Computed values

compound	symmetry	theory	remark	formation energy [eV/atom]
YScO3	P3m1	PBE	-	-3.47
Ga6PAs5	P3m1	PBEsol	-	-0.31
GeBi3SbS7	P3m1	rev-vdW-DF2	-	-0.42
Bi3Cu3Sn2	Pmm2	PBE	doubtful: it includes the strain energy of another functional's geometry	0.20
ZrSiC2	P6_3mc	r²SCAN+D3(BJ)	-	-0.11
Sr2CdTeO6	C2/m	PBE	doubtful: it includes the strain energy of another functional's geometry	-1.93
Li2MgPb	P63/mmc	WC	-	-0.25
Rh3Co2Al5	C2/m	rSCAN	doubtful: it includes the strain energy of another functional's geometry	-0.89
Cr3InN4	Pm-3m	PBE	not the ground state	0.04
Cs2Bi2Cr2O7	C2/m	PBE+U	-	-1.77
WMoSb2	P-6m2	rSCAN	-	0.47
Al3P2As	P3m1	PBE+D3(BJ)	-	-0.52
HfVO4	I4_1md	PBEsol	-	-2.98
W6PtPd	P4/mmm	PBEsol	doubtful: it includes the strain energy of another functional's geometry	0.09
B2PSb	R3m	PET-OMat-S (machine-learned potential)	-	0.14
TmEuPd2Ge4	Immm	PBE+U	-	-0.71